Computed values

Within WC, orthorhombic ZnNi2SrF8 (Cmmm, #65) is found to have a highest spin moment of any atom of 1.692 Bohr magnetons.

A (11-20)-oriented surface of rhombohedral potassium hexafluoroiridate(V) (R-3m, #166) (7.6 Å thick film) was studied in PBEsol, where its workfunction equals 6.99 eV.

Neutral interstitial gallium (Ga_i) in monoclinic Ga5InMg6 (C2/m, #12) (supercell size: 24 atoms, reference: pure elements) was studied in r2SCAN, where its formation enthalpy equals 0.98 eV.

Within HSE06, a (11-20)-oriented surface of rhombohedral SrBaF2 (R-3m, #166) (8.8 Å thick film) is found to have a calculated E_g of 0.00 eV.

Within HSE06, the (101) surface of Ta6Mo (I4/mmm) (9.6 Å film) (remark: doubtful: it includes the strain energy of another functional's geometry) is found to have a surface energy per unit area of 2.89 J m-2.

Within HSE06+D3, monoclinic Cd4IBr7 (Pm, #6) is found to have a mean separation ⟨d⟩ between bromine and its 3 closest neighbors of 2.800 Å and a mean separation ⟨d⟩ between iodine and its 3 closest neighbors of 2.947 Å.

monoclinic WReSn2S6Se2 (Cm, #8) was studied in r2SCAN+D3(BJ), where its volume equals 21.2 Å³/atom.

Within PET-OMAD-S (machine-learned potential), a (11-20)-oriented surface of rhombohedral Au6MgBa2Si (R-3m, #166) (10.1 Å thick film) is found to have a surface energy per unit area of 0.65 J m-2.

Within PBEsol, hexagonal NbTiGe (P-62m, #189) is found to have an electronic density of states near the Fermi level (within about 0.2 eV) of 0.754 states/eV per atom, an isotropic shear modulus μ (Hill approximation) of 84.57 GPa, an E_VRH of 218.1 GPa, an elastic stiffness c11 of 279.4 GPa, an elastic stiffness c12 of 114.8 GPa and an elastic stiffness c13 of 130.7 GPa.

Within r2SCAN, manganese on the indium site (Mn_In) in zinc-blende indium monoarsenide (F-43m, #216) (with 6.25% manganese) is found to have a highest spin moment of any atom of 4.109 Bohr magnetons.

In4GaBAs6 (Pm) was studied in r2SCAN (remark: doubtful: the cell and its end members may not have kept one structure), where its In5BAs6–Ga5BAs6 mixing energy (Pm endmembers as reference) equals 13.81 meV atom⁻¹.

Within HSE06, orthorhombic Rh3Ir (Pmmm, #47) (remark: doubtful: it includes the strain energy of another functional's geometry) is found to have a formation energy per atom of -0.01 eV atom⁻¹.

A sheet of TlCrO2Cl2 (Pmm2) (1 layer) was studied in LDA, where its formation energy per atom equals -1.25 eV atom⁻¹.

monoclinic Ga4Au4Ca2LaSr (C2/m, #12) was studied in SevenNet-0 (machine-learned potential), where its bulk modulus B_0 equals 55 GPa.

Niobium on the vanadium site (Nb_V) (site 1 of 4) in trigonal Mo3V8Ti (P3m1, #156) (1 in every 24 substituted) was studied in MACE-MPA-0 (machine-learned potential), where its substitution energy E_sub equals 0.70 eV.

A (11-20)-oriented surface of hexagonal CuCoSr2P2 (P-6m2, #187) (3.9 Å thick film) was studied in HSE12s, where its calculated E_g equals 1.60 eV.

A (110)-oriented surface of tetragonal ZrMg (P4/nmm, #129) (10.8 Å thick film) was studied in PBEsol, where its workfunction equals 3.63 eV.

Within HSE06, a (101)-oriented surface of tetragonal hafnium germanate (I41/a, #88) (4.4 Å thick film) is found to have an average distance from each atom to its closest neighbor of 1.788 Å, a film thickness measured between the outermost atomic centers of 4.066 Å and a smallest interatomic separation of 1.733 Å.

Within HSE06, antimony on the sulfur site (Sb_S) (site 2 of 2) in orthorhombic silver gallium disulfide (Pna21, #33) (1 in every 16 substituted) is found to have a lattice parameter along the a axis of 6.792 Å, a b lattice parameter of 8.126 Å, a cell length c of 6.485 Å, an avg. dopant–NN distance (4 neighbors) of 2.676 Å and a ΔV/V (per-atom volumes) of 2.361 %.

Within SevenNet-l3i5 (machine-learned potential), a substitutional tungsten impurity (W_Si) in elemental silicon-III (1 in every 64 substituted) is found to have a substitution energy E_sub of 0.97 eV.

orthorhombic CuK2P (Cmcm, #63) was studied in r2SCAN, where its lattice parameter along the a axis equals 9.849 Å, its b lattice parameter equals 7.406 Å and its cell length c equals 5.706 Å.

Within r2SCAN, Ti3Co4Al (P4/mmm) is found to have an electronic density of states near the Fermi level (within about 0.4 eV) of 0.400 states/eV per atom, a spin polarisation near the Fermi level of 81.55 % and a highest spin moment of any atom of 1.197 Bohr magnetons.

Within PET-OMat-S+D3(BJ) (machine-learned potential), Bi substituting for Ge in wurtzite-stannite Cu2CdGeS4 (Pmn21) (1 in 4) is found to have a substitution energy E_sub of 1.43 eV.

Within OFR2, orthorhombic MgSr5Ba3 (Imm2, #44) is found to have a calculated E_g of 0.00 eV.

The (001) surface of RaAg2SiSe4 (I222) (12.5 Å film) was studied in HSE06, where its calculated E_g equals 1.92 eV.

Within r2SCAN, orthorhombic V3TiO8 (C222, #21) is found to have an electronic density of states near the Fermi level (within about 0.4 eV) of 0.452 states/eV per atom, a spin polarisation near the Fermi level of 99.77 % and a highest spin moment of any atom of 1.153 Bohr magnetons.

A (010)-oriented surface of monoclinic InBi2O4F (C2/m, #12) (6.8 Å thick film) was studied in r2SCAN+D3(BJ), where its surface energy per unit area equals 0.99 J m-2.

Within HSE12s, tetragonal Ru2LaSb2 (P4/nmm, #129) is found to have an electronic density of states near the Fermi level (within about 0.4 eV) of 0.487 states/eV per atom.

A (110)-oriented surface of monoclinic iron difluoride (C2/m, #12) (12.0 Å thick film) was studied in WC (remark: not the ground state), where its highest spin moment of any atom equals 3.715 Bohr magnetons.

Neutral antisite nickel on the aluminum sublattice (Ni_Al) (next to 8 Al and 4 Mo) in tetragonal Al5NiMo2 (P4/mmm, #123) (32-atom simulation cell) was studied in r2SCAN, where its electronic density of states near the Fermi level (within about 0.4 eV) equals 0.719 states/eV per atom.

Within PBEsol, a (110)-oriented surface of cubic GaAu2Mn (Fm-3m, #225) (4.5 Å thick film) is found to have a net magnetic moment μ of 1.12 μB/atom.

A (110)-oriented surface of Heusler AlCu2Sc (4.3 Å thick film) was studied in PBEsol, where its surface energy per unit area equals 1.58 J m-2.